First-principles data

HSE06 predicts that Zn2P2Se6 (#162) has a calculated band gap of 2.05 eV.

r2SCAN predicts that α-BBO (BaB2O4) has an electronic permittivity by r2SCAN of 2.62.